crystal & symmetry & functional & remark & mixing enthalpy with respect to P$\bar{4}$2m LiIn$_{5}$S$_{4}$Se$_{4}$ and P$\bar{4}$2m LiAl$_{5}$S$_{4}$Se$_{4}$ [meV atom⁻¹] \\
\hline
LiAl2In3S4Se4 & P-4 & PBEsol0 & doubtful: it includes the strain energy of another functional's geometry & -10.43 \\